First-principles data

When rubidium on the strontium site (Rb_Sr) in rock-salt SrO in Fm-3m (1/16 substitution) is calculated with DD-PBE0, the computed HOMO-LUMO energy gap ΔEHL is 0.000 eV, the M_tot per cell is 1 Bohr magnetons and the max. atomic spin moment ms is 0.146 Bohr magnetons. We ran HSE06 on a neutral phosphorus-site vacancy (V_P) (site 1 of 3) in Ga7P3AsSb3 in P1 (42-atom supercell) and found that its computed HOMO-LUMO energy gap ΔEHL is 0.000 eV. When Ga3Al5N7P in P3m1 is calculated with PBEsol, the computed HOMO-LUMO energy gap ΔEHL is 0.000 eV. When iron on the bismuth site (Fe_Bi) (3-fold site) in laitakarite (Bi4Se3) (x_Fe = 25%) is calculated with HSE06, the computed HOMO-LUMO energy gap ΔEHL is 0.000 eV, the M_tot per cell is 3.068 Bohr magnetons and the max. atomic spin moment ms is 3.355 Bohr magnetons.